Te3SO12 (space group #2)
functional: r2SCAN+D4
density ρ: 5.27 g/cm³
formation energy with respect to competing phases: 25 meV/atom